a single Rh adatom at an A step (with a square microfacet) of Rh(111) / PBEsol (remark: the same calculation in r2SCAN+rVV10 missed its lab check on barriers) / diffusion barrier for hops on the terrace above the step 0.170 eV / edge-diffusion activation barrier at the lower step edge (hop mechanism) 0.783 eV / step-descent barrier by hopping, from the upper step edge 0.757 eV / Ehrlich–Schwöbel barrier via hopping (saddle-point energy at the step minus that on the terrace) 0.551 eV / downhill exchange barrier at the step, from the upper edge 0.450 eV / ES barrier for descent by exchange, E_saddle(step) − E_saddle(terrace) 0.244 eV